Within r2SCAN+rVV10, a surface Ru atom (bonded to 9 Ru, and to 2 C of the adsorbate; 1.1 Å below the adsorbate-free surface's top heavy atom) beside intact adsorbed thiophene on Ru(0001)-(2×2) with 0.25 ML of O in hcp sites (adsorbate coverage of 0.99 per nm²) (remark: partly dissociated, with a bond stretched by over 18%; a bond of the surface opens) is found to have a shortest Ru–Ru bond length of 2.58 Å, a longest Ru–Ru bond length of 2.82 Å, a length of the shortest ruthenium–carbon bond to the adsorbate of 2.17 Å and a d_max(Ru–C_ads) of 2.36 Å.